Computed values

[ωB97M-V//ωB97X-D3(BJ)] product complex (PC) for the ligand exchange Ti(CH₃)F₃(g) + Al(CH₃)₃(g) → Ti(CH₃)₂F₂(g) + Al(CH₃)₂F(g), singlet spin state (remark: not checked against measurements): relative enthalpy ΔH at 298 K (isolated reactants taken as zero) = -119.0 kJ mol⁻¹
[harmonic transition-state theory on r2SCAN+rVV10//rev-vdW-DF2] Mo(HBr)NBr₂* dissociation to MoNBr₂* + HBr* on β-Mo₂N(001) (Mo/N termination) (remark: the same calculation in rev-vdW-DF2 missed its lab check on barriers; the saddle has no imaginary mode on a rigid slab): log10(k_rev/s⁻¹) at 300 °C, per site at unit coverages = 11.9
[DFT (r2SCAN)] ruthenium interstitial in amorphous TiSi₂O₆, charge state +3, E_F at midgap, averaged over the lowest-energy site of each cell (remark: not checked against measurements; a learned potential made the glass): dissolution energy relative to bulk Ru = 3.18 eV, solution energy (atomic Ru reference) = -3.10 eV
[DD-PBE0 on HSE06 geometries] ZrSiO4 in I41/amd, Al on Si's site next to N on O's site, charge +3, spin 1/2, about C1 symmetry, nucleus: Zr with 8 O at 2.08 to 2.65 Å, 3.44 Å from the atom with the most spin (remark: the isotropic part lacks core polarization): axial hyperfine parameter b of ⁹¹Zr (defined by A∥ = a + 2b) = -1.65 MHz
[RPBE//rev-vdW-DF2] reaction Ir(EtCp)(chd)* → Ir(cyclo[C(CHCH3)CHCHCHCH])(chd)* + H* on Ir(211) precovered with 7.7 NH per nm², 1.82 nm² cell, chd: 1,3-cyclohexadiene (remark: an adsorbate's ring lies on the surface, and has nearly left its metal; the reactant is unbound in this method, so this means little): activation energy from the adsorbed reactant = 1.19 eV
[DFT (r2SCAN)] cubic diamond (C), oxygen substitutional (O_C), N↑ − N↓ equivalent to 1 μB at q = -1 and 0 μB at q = -2 (remark: one charge would lose its carrier to a band; such values missed their lab check): E_rel (q = -1, from the q = -2 geometry) = 0.08 eV, S_HR in charge state -1, from the geometry of charge state -2 = 0.99, effective phonon energy ħΩ in charge state -1, along the -1/-2 configuration coordinate = 80 meV, E_rel (q = -2, from the q = -1 geometry) = 0.09 eV, S_HR in charge state -2, from the geometry of charge state -1 = 1.1, effective phonon energy ħΩ in charge state -2, along the -1/-2 configuration coordinate = 88 meV
[TASK] Ge atom on the Ga site of a Ga dangling bond backed by three N, near the interface of SiO₂ on the polar faces of GaN, d = 0.6 Å into GaN, interface 1: Ga-polar GaN(0001)/SiO₂ (remark: one site in one model; shallow levels aren't counted; the defect moves or rebonds away from this site; the carrier is trapped on other atoms nearby): stable defect charge at E_F − E_V = 0, with E_V that of GaN = 2 e, stable charge state for the Fermi level at the GaN conduction band minimum = -1 e
[r2SCAN+rVV10] α-quartz SiO2(10-10) with 7.6 vicinal silanols per nm², band of the rock of CH3 bonded to Si (mixed with the antisymmetric Si-C stretch of CH3 bonded to Si; the 2nd highest in wavenumber of 3 such; 2 modes per cell) at the reacting site after the step O-H* + SiMe3(NMe2) → O-SiMe3* + HNMe2, 1.3 nm² cell (remark: such values missed their lab check in r2SCAN+rVV10; the product may have lower forms): intensity-weighted ⟨ν̃_harm⟩ = 769 cm^-1, harmonic freq. (deuterated, H → D) = 629 cm^-1
[r2SCAN molecular dynamics] hydroxylated α-Al₂O₃(0001) with bridging OH at 15.3 per nm², one impact of a neutral 50 eV Ar atom, normal incidence, impact parameter 1.44 Å to H (0.8 Å above the top) and 0.95 Å to O (at the top), slab at 0 K, depths below the host's highest atom, negative above it (remark: the total energy wasn't well conserved; one trajectory, not a mean): slab KE at t = 25.1 fs = 12.05 eV, slab KE at t = 32 fs = 13.95 eV, slab KE at t = 114.1 fs = 13.92 eV, slab KE at t = 177.3 fs = 12.97 eV, slab KE at t = 211.5 fs = 12.43 eV, slab KE at t = 260.9 fs = 11.93 eV
[non-spin-polarized r2SCAN+rVV10//rev-vdW-DF2] the reaction Al(C2H5)F* → Al(C2H5)* + F* on Ni2Al3(10-11) (remark: the same calculation in rev-vdW-DF2 missed its lab check; these minima needn't be the lowest): activation barrier of the forward step, referenced to the local minimum just before the saddle point = 0.204 eV, reverse reaction barrier, E_b,rev, from the minimum reached by downhill relaxation from the TS to the product side = 0.017 eV
[optB88-vdW//rev-vdW-DF2] splitting of surface-bound WOF₄ into adsorbed WOF₃ and one fluorine adatom on the silicon-terminated (112) face of tetragonal WSi₂ precovered with 18.5 tungsten atoms per square nanometer, 1.24 nm² of surface per periodic cell (remark: the same calculation in rev-vdW-DF2 missed its lab check on clean surfaces' barriers; the layer is metastable; only an estimate, as no saddle converged): transition-state energy relative to the gas-phase reactant = -5.47 eV
[HISS] a Si vacancy near the interface of Al2O3 on Si(001), 1.8 Å into the Si from interface 2, the lower (001) face of Si against Al2O3, at a site bonded to 4 Si (remark: one site in one model; the defect moves or rebonds away from this site; includes a wider rearrangement of the stack; not converged with the cell's size; the same calculation in HSE06 missed its lab check): U_eff (q = +1) = -1.19 eV
[transition-state theory on rev-vdW-DF2//r2SCAN+rVV10] H-covered Ge(100)-(2×1) at 1 ML (one H per dimer atom), reaction Ge-H* + AlCl3 → Ge-AlCl2* + HCl (ligand exchange on a hydrogen-ended surface), cell cross-section 1.28 nm² parallel to the surface (remark: not checked against measurements; a higher saddle may lie on the way; other bonds change too; the products lie above the transition state): log rate (base 10, s⁻¹ per free site) with the gas at 1 Torr as the initial state, at 100 °C = -4.0, log rate (base 10, s⁻¹ per free site) with the gas at 1 Torr as the initial state, at 200 °C = -2.7, log rate (base 10, s⁻¹ per free site) with the gas at 1 Torr as the initial state, at 300 °C = -1.9, log rate (base 10, s⁻¹ per free site) with the gas at 1 Torr as the initial state, at 400 °C = -1.2, log₁₀ of the first-order rate constant for reaction from the adsorbed state, in s⁻¹, at 100 °C = -2.4, log₁₀ of the first-order rate constant for reaction from the adsorbed state, in s⁻¹, at 200 °C = 0.9
[DFT (r2SCAN)] hexagonal La2O3 in P-3m1, Al on La's site next to N on O's site, charge +2, at a 4-fold site of O, C1 symmetry: N-O bond distance at the defect site = 1.382 Å, mean Al–O distance (defect Al to 3 O neighbours) = 1.783 Å, net spin magnetic moment = 1 μB
[hybrid DFT (HSE06)] GaN, calcium–cadmium complex (Ca_Ga–Cd_Ga), net charge -1, electron spin 1/2, roughly Cs local symmetry: N↑ − N↓ summed over all Ca atoms = 0.04 electrons, N↑ − N↓ summed over all Cd atoms = 0.02 electrons, N↑ − N↓ summed over all Ga atoms = -0.01 electrons, N↑ − N↓ summed over all N atoms = 0.96 electrons
[DFT (r2SCAN)] cesium interstitial in amorphous La₂O₃, charge state +1, E_F at midgap, averaged over the lowest-energy site of each cell (remark: not checked against measurements; a learned potential made the glass; the glass settled further in some cells): dissolution energy relative to bulk Cs = -0.48 eV, solution energy (atomic Cs reference) = -1.15 eV
[hybrid DFT (HSE06)] HfZrO₄ in Pc, gallium–vacancy complex (Ga_Hf–V_O), polar orthorhombic phase, Hf and Zr in alternate (001) planes, charge 0, spin 1/2, on the O site with 2 Hf and 1 Zr at a mean 2.11 Å, about C1 symmetry, nucleus: O with 1 Ga at 2.06 Å, 2 Zr at 2.14 to 2.28 Å and 1 Hf at 2.21 Å, 2.06 Å from the atom with the most spin (remark: this charge is never the stable one): isotropic ¹⁷O hyperfine constant A_iso = -44.9 MHz, anisotropic part b of the ¹⁷O hyperfine interaction (A∥ = a_iso + 2b) = -6.22 MHz, ¹⁷O quadrupolar coupling constant C_Q = -1.72 MHz, η = 0.72, Voronoi spin population of the atom = 0.046 electrons, l = 0 projected spin population in the atom's PAW sphere = 0.005 electrons
[rev-vdW-DF2] a parallel bilayer of CdCl2 on SnSe2 in AbC AbC stacking, sites lettered from the bottom, anions in capitals, strained to a common lattice (remark: not checked against measurements; sensitive to the choice of valence shells): vertical separation between the closest atomic planes of neighboring layers = 3.066 Å
[r2SCAN ΔSCF on HSE06 geometries] non-crystalline Al₂O₃ layer over a non-crystalline SiO₂ underlayer, O atom (bonded to 2 Si at 1.61 to 1.62 Å with an angle of 124°; 5.2 Å from the defect's centre; 2.7 Å into the amorphous SiO2 from the interface) at an O vacancy (charge 0; 0.5 Å into the amorphous Al2O3 from the interface) in a stack (remark: atoms' shifts narrowly missed their lab check; one small model of the interface): O 1s CLS vs. the same atom with the defect absent = -0.05 eV
[DD-PBE0] F on O's site in amorphous In-Ga-Zn oxide (In:Ga:Zn = 2:1:3), at an O site originally bonded to Ga at 1.86 Å, Zn at 1.99 Å, Zn at 2.07 Å, In at 2.24 Å (remark: a learned potential made the glass; not checked against measurements; one site in one model): Fermi level, counted upwards from the conduction band minimum, at which the ion takes two electrons and parts into a neutral O vacancy and a distant ion (charge +1) = -0.26 eV
[TASK] N substituting for Si near the interface between Si₂N₂O and Si(001), Si side of interface 1, d = 3.9 Å (remark: one site in one model; shallow levels aren't counted): stable defect charge at E_F − E_V = 0, with E_V that of Si = 0.00 e, stable charge state at the Si CBM = -1 e
[DFT (r2SCAN)] bixbyite Y₂O₃, germanium dopant on an yttrium site (Ge_Y), Y site type: 6 × O at mean 2.28 Å, spin polarization 0 μB at q = -1 and 1 μB at q = -2, metastable minimum used for q = -1 (remark: from an extrapolated curve; such values missed their lab check): E_rel (q = -2, from the q = -1 geometry) = 1.51 eV
[DFT (PBEsol)] interfacial Zn at coincident Ru(0001)/TaN(0001) (WC type, N-terminated), solute coverage 1 atom per 1.01 nm², 16:13 coincidence cell, 13.9° rotation, TaN strained 2.2% and 2.2% (remark: the same calculation in r2SCAN missed its lab check; an idealized interface, with no sites tried inside the TaN; the fracture surfaces are metastable): Rice-Wang change in work of separation per solute atom, solute on the TaN fracture surface (negative if embrittling) = 0.28 eV
[DFT (PBEsol)] InGaZnO₄ (amorphous, surface OH: 6.9 nm⁻²), band of the bend of OH bonded to Ga and In (the 2nd highest in wavenumber of 4 such; one mode per cell) at the reacting site after the step O-H* + O-WF5* → (O)2WF4* + HF (earlier: WF6 binds at O-H and loses F as HF), cell covering 1.2 square nanometres (remark: not checked against measurements; one small patch, and a learned potential made the glass; the product may have lower forms; rough, from few k-points): absolute IR intensity A per cell (E ∥ surface, both directions summed) = 100 km/mol